We ran r2SCAN+rVV10 on Ca2AgSb (Fm-3m, #225) and found that its average Bader volume of Ca is 14.8 Å3, its average Bader volume of Ag is 32.1 Å3 and its average Bader volume of Sb is 42.9 Å3.
When KNa2LiH4 (Cmcm) is calculated with DFT-r2SCAN, the average Bader volume of K is 21.8 Å3, the average Bader volume of Na is 10.0 Å3, the average Bader volume of Li is 3.8 Å3 and the average Bader volume of H is 18.0 Å3.
When DyBi2O4Cl (P4/mmm, #123) is calculated with DFT-r2SCAN, the average Bader volume of Dy is 12.9 Å3, the average Bader volume of Bi is 19.9 Å3, the average Bader volume of O is 13.1 Å3 and the average Bader volume of Cl is 28.4 Å3.
When Ba4Bi2As (C2/m) is calculated with r2SCAN+rVV10, the average Bader volume of Ba is 31.8 Å3, the average Bader volume of Bi is 56.2 Å3 and the average Bader volume of As is 44.7 Å3.
When GdCo4B (P6/mmm, #191) is calculated with DFT-r2SCAN, the average Bader volume of Gd is 15.8 Å3, the average Bader volume of Co is 12.6 Å3 and the average Bader volume of B is 8.4 Å3.
When La3SeI7 (P3m1, #156) is calculated with r2SCAN+rVV10, the average Bader volume of La is 23.1 Å3, the average Bader volume of Se is 43.5 Å3 and the average Bader volume of I is 53.5 Å3.
We ran r2SCAN+rVV10 on C14H8ClCuN5O4 (Cc, #9) and found that its average Bader volume of Cu is 10.7 Å3, its average Bader volume of C is 9.9 Å3, its average Bader volume of O is 16.8 Å3, its average Bader volume of N is 16.2 Å3, its average Bader volume of H is 5.9 Å3 and its average Bader volume of Cl is 5.4 Å3.
We ran DFT-r2SCAN on Th2ScB6C3 (P6/mmm, #191) and found that its average Bader volume of Th is 18.8 Å3, its average Bader volume of Sc is 10.0 Å3, its average Bader volume of B is 8.1 Å3 and its average Bader volume of C is 13.3 Å3.
We ran DFT-r2SCAN on Mg7Au (Fm-3m, #225) and found that its average Bader volume of Mg is 17.1 Å3 and its average Bader volume of Au is 45.7 Å3.
We ran DFT-r2SCAN on ScIr2B2 (I4/mmm, #139) and found that its average Bader volume of Sc is 9.7 Å3, its average Bader volume of Ir is 17.5 Å3 and its average Bader volume of B is 8.4 Å3.
When Sr2CoRhO6 (C2/m, #12) is calculated with r2SCAN+U, the average Bader volume of Sr is 15.4 Å3, the average Bader volume of Co is 7.4 Å3, the average Bader volume of Rh is 9.8 Å3 and the average Bader volume of O is 11.9 Å3.
We ran r2SCAN+rVV10 on Rb4Ge(P2S6)2 (C2/c) and found that its average Bader volume of Rb is 28.0 Å3, its average Bader volume of Ge is 12.6 Å3, its average Bader volume of P is 10.8 Å3 and its average Bader volume of S is 32.9 Å3.
We ran r2SCAN+U on FeClF (P42/mmc) and found that its average Bader volume of Fe is 10.7 Å3, its average Bader volume of Cl is 25.5 Å3 and its average Bader volume of F is 14.8 Å3.
We ran DFT-r2SCAN on ordered In0.5Ga0.5Sn2 (Immm, #71) and found that its average Bader volume of In is 24.6 Å3, its average Bader volume of Ga is 22.5 Å3 and its average Bader volume of Sn is 27.2 Å3.
When CsRbK2OBr2 (I4mm, #107) is calculated with r2SCAN+rVV10, the average Bader volume of Cs is 39.5 Å3, the average Bader volume of Rb is 31.1 Å3, the average Bader volume of K is 20.8 Å3, the average Bader volume of O is 19.6 Å3 and the average Bader volume of Br is 47.0 Å3.
We ran DFT-r2SCAN on Bi2PdO5 (Pnma, #62) and found that its average Bader volume of Bi is 20.6 Å3, its average Bader volume of Pd is 11.1 Å3 and its average Bader volume of O is 13.4 Å3.
We ran r2SCAN+rVV10 on NaLiScCl5 (C2/c, #15) and found that its average Bader volume of Na is 10.8 Å3, its average Bader volume of Li is 3.5 Å3, its average Bader volume of Sc is 9.6 Å3 and its average Bader volume of Cl is 33.3 Å3.
When WS2 (P-6m2) is calculated with r2SCAN+rVV10, the average Bader volume of W is 12.7 Å3 and the average Bader volume of S is 21.7 Å3.
We ran DFT-r2SCAN on LiNi6Si6 (P6/mmm, #191) and found that its average Bader volume of Li is 3.3 Å3, its average Bader volume of Ni is 11.6 Å3 and its average Bader volume of Si is 13.3 Å3.
We ran DFT-r2SCAN on NaSr2OsO6 (P21/c, #14) and found that its average Bader volume of Na is 7.2 Å3, its average Bader volume of Sr is 16.5 Å3, its average Bader volume of Os is 9.2 Å3 and its average Bader volume of O is 14.1 Å3.
We ran DFT-r2SCAN on Nb2Cu (P4/nmm, #129) and found that its average Bader volume of Nb is 16.9 Å3 and its average Bader volume of Cu is 14.5 Å3.
When Hf3PtC (Cmcm, #63) is calculated with DFT-r2SCAN, the average Bader volume of Hf is 14.3 Å3, the average Bader volume of Pt is 27.8 Å3 and the average Bader volume of C is 14.3 Å3.
We ran DFT-r2SCAN on Sc4CTe2Se (P2/m, #10) and found that its average Bader volume of Sc is 11.4 Å3, its average Bader volume of C is 21.1 Å3, its average Bader volume of Te is 35.4 Å3 and its average Bader volume of Se is 28.5 Å3.
We ran DFT-r2SCAN on Ta5Fe4P4 (I4/m, #87) and found that its average Bader volume of Ta is 14.0 Å3, its average Bader volume of Fe is 10.5 Å3 and its average Bader volume of P is 15.6 Å3.
We ran DFT-r2SCAN on LaCo3Si2 (Imma, #74) and found that its average Bader volume of La is 19.2 Å3, its average Bader volume of Co is 13.4 Å3 and its average Bader volume of Si is 12.6 Å3.
We ran DFT-r2SCAN on ScRhCuAl (F-43m, #216) and found that its average Bader volume of Sc is 9.8 Å3, its average Bader volume of Rh is 24.1 Å3, its average Bader volume of Cu is 16.3 Å3 and its average Bader volume of Al is 9.2 Å3.
We ran DFT-r2SCAN on Sc2Pd3Zn4 (C2/m, #12) and found that its average Bader volume of Sc is 10.4 Å3, its average Bader volume of Pd is 19.7 Å3 and its average Bader volume of Zn is 15.0 Å3.
When Ag5GaTe6 (C2/m) is calculated with r2SCAN+rVV10, the average Bader volume of Ag is 19.7 Å3, the average Bader volume of Ga is 15.6 Å3 and the average Bader volume of Te is 30.0 Å3.
We ran DFT-r2SCAN on AgAu2Bi (P4/mmm, #123) and found that its average Bader volume of Ag is 17.5 Å3, its average Bader volume of Au is 21.3 Å3 and its average Bader volume of Bi is 21.5 Å3.
We ran r2SCAN+U on Li2NiMnTi2O8 (C2/m) and found that its average Bader volume of Li is 3.2 Å3, its average Bader volume of Ni is 8.8 Å3, its average Bader volume of Mn is 6.7 Å3, its average Bader volume of Ti is 6.7 Å3 and its average Bader volume of O is 13.5 Å3.
We ran DFT-r2SCAN on PdAg6Au12 (R-3, #148) and found that its average Bader volume of Pd is 16.5 Å3, its average Bader volume of Ag is 15.8 Å3 and its average Bader volume of Au is 18.1 Å3.
When CsRaTaS4 (P21/m, #11) is calculated with r2SCAN+rVV10, the average Bader volume of Cs is 39.2 Å3, the average Bader volume of Ra is 30.9 Å3, the average Bader volume of Ta is 14.4 Å3 and the average Bader volume of S is 36.0 Å3.